Compound	Symmetry	Theory	Logarithmic derivative of the magnetic moment with respect to volume	B [GPa]
TaMo<sub>2</sub>Te<sub>6</sub>	No. 12	r2SCAN+rVV10	3.13	27.5
CaCo<sub>2</sub>Ga<sub>2</sub>B	No. 123	r²SCAN	2.62	115
CaMnAs2	P4/nmm	r²SCAN	0.37	54.4
NiPd2Ag	P4/mmm	r²SCAN	0.50	156